DFT results

crystal & system & theory & remark & result \\
\hline
bare TiN(100) & reaction C4H7O2* → C4H7O* + O* at a full inhibitor layer of butanoic acid (bound by nPrCOOH → C4H7O2* + ½ H2; 5.6 per nm²), 1.78 nm² cell & rev-vdW-DF2//r2SCAN+rVV10 & r2SCAN+rVV10 missed its lab check on layers' densities and losses; the products may lie far above their lowest places & reaction energy (to the adsorbed products) 2.20 eV \\
α-cristobalite SiO2(101) with 4.9 NH2 per nm² & reaction N-H* + Hf(MeCp)2Me(OMe) → N-Hf(MeCp)2Me* + MeOH (Hf(MeCp)2Me(OMe) = methoxo(methyl)bis(methylcyclopentadienyl)hafnium), 1.63 nm² cell & ωB97M-V//r2SCAN+rVV10 & not checked against measurements; the gaseous product is hardly bound there; the slab has a lower form; the surface is metastable, as it has a lower form & reaction energy (from the separated reactants to the adsorbed products) 0.12 eV \\